Computed values

| Formula | Symmetry | Case | Functional | Remark | Result |
|---|---|---|---|---|---|
| monoclinic V<sub>3</sub>Nb<sub>2</sub>Cr<sub>2</sub> | C2/m | - | hybrid DFT (HSE06) | - | formation energy per atom 0.33 eV per atom |
| Fe3Ge | Fm-3m | (110) surface, 8.0 Å film | DFT (PBEsol) | - | E<sub>surf</sub> 2.20 J/m^2 |
| monoclinic HfTi<sub>2</sub>S<sub>6</sub> | C2/m | - | r²SCAN+D3(BJ) | - | mass density 4.273 g/cm3; average nearest-neighbor distance 2.428 Å; unit-cell parameter a 12.99 Å; unit-cell edge length b 3.487 Å; unit-cell edge length c 8.335 Å; lattice parameter β (conventional cell) 106.1 ° |
| cubic ScZrNi<sub>2</sub> | Fm-3m | (110) slab, film thickness 8.9 Å | DFT (r2SCAN) | - | E<sub>vac</sub> − E<sub>F</sub> 3.55 eV |
| La3PtTe2 | I4/mmm | (100) surface, 4.5 Å film | DFT (r2SCAN) | - | E<sub>vac</sub> − E<sub>F</sub> 2.65 eV |
| rhombohedral MoBiF<sub>6</sub> | R-3 | neutral Bi-on-Mo antisite, supercell size: 32 atoms | PBEsol+DMFT | - | long-time d-shell moment in the paramagnet (maximum over sites) 2.878 μB; largest instantaneous d-shell magnetic moment 2.970 μB |
| orthorhombic La<sub>2</sub>AsSe | Pmmn | neutral vacancy on the La sublattice (next to 2 As and 4 Se), 32-atom cell, chemical potentials of the pure elements | DFT (r2SCAN) | doubtful | defect formation enthalpy ΔH<sub>f</sub> 3.11 eV |
| tetragonal Ge<sub>2</sub>C | I4<sub>1</sub>/amd | - | DFT (r2SCAN) | - | unit-cell parameter a 3.480 Å; unit-cell edge length c 15.07 Å; mass density 5.725 g/cm3; average nearest-neighbor distance 2.053 Å; closest atom–atom distance 2.053 Å |